First-principles data

compound; symmetry; theory; remark; mixing energy relative to Hf2Zr2S5Te3 and Hf2Zr2Se5Te3 in the Pm structure [meV per atom]
ordered Hf0.5Zr0.5Se0.75S0.5Te0.75; Pm, no. 6; rVV10; doubtful: the cell and its end members may not have kept one structure; 2.914